First-principles data

RbAuH2F8 (space group C2/m) by r2SCAN+rVV10 shifted to the HSE06 gap -> lowest photon energy with direct absorption coefficient α_dir ≥ 1 μm⁻¹ 4.61 eV, calculated energy difference ΔE (absorption onset minus band gap) 0.26 eV, lowest photon energy with direct absorption coefficient α_dir ≥ 10 μm⁻¹ 4.80 eV, α at 589 nm (direct transitions only) 0.00 per μm, theoretical maximum power conversion efficiency of a 0.5 μm thick solar cell from direct absorption 0.0 %
LiBiO2 (space group Ibam) by r2SCAN+rVV10 shifted to the HSE06 gap -> lowest photon energy with direct absorption coefficient α_dir ≥ 1 μm⁻¹ 3.22 eV, calculated energy difference ΔE (absorption onset minus band gap) 0.10 eV, lowest photon energy with direct absorption coefficient α_dir ≥ 10 μm⁻¹ 3.52 eV, α at 589 nm (direct transitions only) 0.00 per μm, theoretical maximum power conversion efficiency of a 0.5 μm thick solar cell from direct absorption 2.7 %
NaCaBiCl6 (space group P-31c) by r2SCAN shifted to the HSE06 gap+SOC -> lowest photon energy with direct absorption coefficient α_dir ≥ 1 μm⁻¹ 4.04 eV, calculated energy difference ΔE (absorption onset minus band gap) 0.02 eV, lowest photon energy with direct absorption coefficient α_dir ≥ 10 μm⁻¹ 4.04 eV, α at 589 nm (direct transitions only) 0.00 per μm, theoretical maximum power conversion efficiency of a 0.5 μm thick solar cell from direct absorption 0.0 %
Na2SrVCl6 (space group R3) by r2SCAN+U+rVV10 shifted to the HSE06 gap -> lowest photon energy with direct absorption coefficient α_dir ≥ 1 μm⁻¹ 4.52 eV, calculated energy difference ΔE (absorption onset minus band gap) 0.08 eV, lowest photon energy with direct absorption coefficient α_dir ≥ 10 μm⁻¹ 6.93 eV, α at 589 nm (direct transitions only) 0.00 per μm, theoretical maximum power conversion efficiency of a 0.5 μm thick solar cell from direct absorption 0.0 %